DFT results

* Sc2YN3 in C2/m: DFT-LDA (remark: doubtful: it includes the strain energy of another functional's geometry) enthalpy of formation -2.2 eV/atom
* CHf4N4V in R3m: SevenNet-l3i5 (machine-learned potential) atomic volume 11 Å³ per atom
* ScIn2GaN4 in Cm, -0.5% biaxial strain in the (001) plane: HSE06 hybrid DFT calculated energy gap 2.1 eV
* C6Si5Sn in Cm, -0.75% strain applied along the [001] axis: DFT (PBE) a-axis length 16.56 angstrom, b lattice parameter 3.168 angstrom, unit-cell edge length c 5.171 angstrom, density 4.056 g cm⁻³, mean NN distance 1.905 angstrom, minimum first-shell coordination distance d_min of C 1.834 angstrom